Simulation summary

We ran r2SCAN on Zn on Ga's site in GaAl3P4 in P-43m (an ordered alloy) and found that its zinc Bader net charge at a total defect charge of -1 is 0.66 e.

We ran r2SCAN+rVV10 on a top Zn atom (originally bonded to 4 Cl) carrying 2 Me2amd (the surface has 2 Cl fewer; Me2amd = N,N'-dimethylacetamidinate) on delta-ZnCl₂ (100) (in-plane supercell area: 1.82 nm2) (remark: a state may be metastable) and found that its Bader partial charge on the zinc atom is 1.22 e, its summed ligand Bader charge is -1.03 e, its displacement of the Zn atom away from the surface is 0.56 Å, its shortest Zn–surface bond length is 2.35 Å and its number of unbroken bonds between the Zn atom and the surface is 2.